We ran DFT (PBEsol) on interstitial oxygen in the Σ5 (310)[001] symmetrical tilt grain boundary of face-centred cubic Cu (one O atom per 0.20 nm² of boundary, pulled along its normal at 0 K with the lateral lattice held, 40-site bicrystal 3.6 Å across at its narrowest with boundaries 12 Å apart, strain counted from the clean bicrystal's length, tension positive) and found that its σ_nn(ε = 15.75%) is 11.6 GPa, its σ_nn(ε = 16.5%) is 11.1 GPa, its σ_nn(ε = 18%) is 11.3 GPa and its σ_nn(ε = 21%) is 12.2 GPa. We ran DFT (PBEsol) on interstitial O at the Σ5 (310)[001] symmetric tilt grain boundary in bcc Mo (one O atom per 0.31 nm² of boundary, pulled along its normal at 0 K with the lateral lattice held, 52-site bicrystal 5.2 Å across at its narrowest with boundaries 13 Å apart, strain counted from the clean bicrystal's length, tension positive) (remark: a rearranged structure's, as it has already given way in part) and found that its σ_nn(ε = 9%) is 21.7 GPa, its σ_nn(ε = 12%) is 26.7 GPa and its σ_nn(ε = 15%) is 29.2 GPa.